{"formula": "monoclinic Li6F5Br", "sg": "P2/m", "case": "at p = 2 GPa", "xc": "DFT (PBE)", "effective mass of electrons [m_e]": 0.76}
{"formula": "trigonal BaSrCaMgGe2O8", "sg": "P3m1", "xc": "DFT (PBE)", "effective mass of electrons [m_e]": 0.39}
{"formula": "MgCd2Zn2O5", "sg": "C2/m", "case": "-0.75% uniaxial strain along [100]", "xc": "DFT (PBE)", "effective mass of electrons [m_e]": 0.16}
{"formula": "Cs2Pb2Br3I3", "sg": "Pmmm", "xc": "SCAN", "effective mass of electrons [m_e]": 0.19}
{"formula": "monoclinic Rb3Ge3Br2ClI6", "sg": "Cm", "xc": "DFT (PBEsol)", "effective mass of electrons [m_e]": 0.11}
{"formula": "monoclinic W4S7Se", "sg": "Pm", "case": "uniaxial [010] strain of +0.5%", "xc": "PBE+D3(BJ)", "remark": "doubtful", "effective mass of electrons [m_e]": 0.62}
{"formula": "cubic perovskite lead metastannate", "xc": "DFT (PBEsol)", "effective mass of electrons [m_e]": 0.24}
{"formula": "GeSiO4", "sg": "P-421m", "case": "+2.4% biaxial strain in the (100) plane", "xc": "AM05", "effective mass of electrons [m_e]": 0.31}
{"formula": "trigonal CdBe2N2", "sg": "P-3m1", "xc": "WC", "effective mass of electrons [m_e]": 0.22}
{"formula": "SbI3Cl8", "sg": "P-1", "case": "+1% uniaxial strain along [100]", "xc": "optB88-vdW", "remark": "doubtful", "effective mass of electrons [m_e]": 2.23}
{"formula": "monoclinic bismuth disulfide", "sg": "C2/m", "case": "uniaxial [100] strain of +1.6%, laterally clamped", "xc": "SCAN", "effective mass of electrons [m_e]": 0.38}
{"formula": "hexagonal ScAl2P2As", "sg": "P-6m2", "xc": "PBE+D3(BJ)", "remark": "doubtful: the gap is so narrow that the bands may be inverted", "effective mass of electrons [m_e]": 0.17}